Calculated properties

AlMnB₃O₇ [C2/m] | r2SCAN+U | shear modulus: 100 GPa | Young's modulus: 258 GPa
V₄Nb₂O₉(0 1 1) slab [P1] | r2SCAN | surface energy: 1.4 J/m²
β-quartz-type AlPO₄ | DD-RSH-CAM | calculated band gap: 10.9 eV [experiment: AlPO4 (phase not stated): optical gap 8.1 eV]
Mo₅GdO₈ [P2₁/c] | r2SCAN+U | net magnetic moment: 0.0 μB per atom